Relaxed structures from a DFT study of the aqueous cleavage of the Ge-O bond of Ge(SiH3)3-OH (a cluster model of SiGe) by acid hydrolysis with H3O⁺; 3 further explicit waters

They can include metastable forms and fragments. Learned potentials proposed many of the starting structures.

The reactants' complex (1 Ge, 19 H, 5 O and 3 Si atoms, charge +1, singlet), relaxed in B3LYP-D4 in a continuum of water:
28
pbc="F F F"
Si 2.022 -0.704 0.556
Ge 0.096 0.181 1.692
Si 0.254 2.484 2.358
Si -0.914 -1.276 3.311
O -1.279 0.252 0.342
O -1.636 -1.97 -0.82
O -0.842 2.016 -1.442
O 0.179 -1.906 -2.798
O 0.959 0.752 -3.075
H 1.712 -2.052 0.022
H 3.128 -0.792 1.542
H 2.407 0.206 -0.551
H 0.843 3.29 1.261
H -1.1 2.988 2.691
H 1.129 2.542 3.555
H -2.184 -0.674 3.787
H 0.034 -1.426 4.442
H -1.18 -2.597 2.692
H -1.129 0.964 -0.389
H -2.514 -2.049 -1.226
H -0.985 -1.979 -1.575
H -1.461 -0.651 -0.136
H -1.635 2.24 -1.954
H -0.211 1.613 -2.089
H 0.965 -2.42 -2.556
H 0.5 -0.981 -2.905
H 1.857 0.904 -2.736
H 0.986 1.045 -4

The products' complex (1 Ge, 19 H, 5 O and 3 Si atoms, charge +1, singlet), relaxed in B3LYP-D4 in a continuum of water:
28
pbc="F F F"
Si 1.54 0.911 2.962
Ge 1.309 0.861 0.572
Si 2.274 2.73 -0.586
Si 1.663 -1.286 -0.451
O -1.756 -1.35 -2.587
O -2.061 -2.614 -0.121
O -0.577 1.21 0.359
O -1.313 1.247 -2.062
O -2.07 -0.466 1.577
H 1.182 2.259 3.468
H 0.646 -0.11 3.562
H 2.955 0.603 3.287
H 1.747 3.988 -0.004
H 3.744 2.66 -0.405
H 1.937 2.656 -2.029
H 1.282 -1.227 -1.882
H 0.854 -2.314 0.248
H 3.106 -1.612 -0.324
H -1.844 -1.832 -1.733
H -2.85 -3.179 -0.085
H -1.316 -3.21 0.065
H -0.97 -1.73 -3.009
H -1.186 0.543 0.857
H -0.904 1.252 -0.626
H -2.143 1.728 -2.207
H -1.505 0.295 -2.293
H -1.665 -0.723 2.421
H -2.081 -1.288 1.026

An intermediate (1 Ge, 19 H, 5 O and 3 Si atoms, charge +1, singlet), relaxed in B3LYP-D4 in a continuum of water:
28
pbc="F F F"
Si 0.377 -0.844 2.24
Ge 0.012 -0.072 0.001
Si -2.248 0.06 -0.796
Si 1.766 -0.233 -1.623
O -0.208 -2.523 -0.391
O -1.055 -2.899 -2.935
O 0.192 1.94 0.329
O 2.643 2.519 1.094
O -1.517 2.772 2.151
H -0.887 -1.401 2.782
H 1.42 -1.9 2.233
H 0.822 0.29 3.089
H -2.924 1.191 -0.112
H -2.249 0.3 -2.261
H -2.961 -1.204 -0.497
H 2.362 1.105 -1.864
H 1.193 -0.758 -2.887
H 2.811 -1.164 -1.129
H -0.512 -2.725 -1.314
H 0.589 -3.058 -0.256
H -0.72 -2.153 -3.459
H -2.02 -2.846 -3.022
H 1.12 2.197 0.623
H -0.445 2.284 1.03
H 3.267 2.444 0.353
H 2.945 1.859 1.739
H -2.408 2.494 1.882
H -1.364 2.323 2.998
